DFT results

tetragonal CuLa₂LiO₂Te₂ in P4̄m2, #115 was studied in r²SCAN, where its net magnetic moment μ equals 0.00 μB per atom. MnCu4Sn in F-43m was studied in r²SCAN, where its net magnetic moment μ equals 0.00 μB per atom. orthorhombic InBiF₆ in Pmc2₁, #26 was studied in r2SCAN+rVV10, where its net magnetic moment μ equals 0.00 μB per atom. triclinic U₄V₂O₂₉Se₄ in P1̄, #2 was studied in r2SCAN+D4, where its net magnetic moment μ equals 0.00 μB per atom.